Computed values

At the r²SCAN+rVV10 level, the reaction Si-H + HBr → Si-Br + H2 of one molecule with one Si-H bond in a-SiC:H (42 at.% H, Si40C44H60) (one typical site, r(Si–H) = 1.49 Å, CN of attacked Si = 2 H + 2 C, CN of leaving H = 1 Si) (remark: barely checked against measurements; the glass is a bond-switching model; probably about 0.2 eV too low, to judge by coupled cluster on molecules) shows an ETS (vs. free gas + empty glass) of 1.52 eV and an activation energy Ea from the lowest-energy pre-reaction state at the bond of 1.13 eV.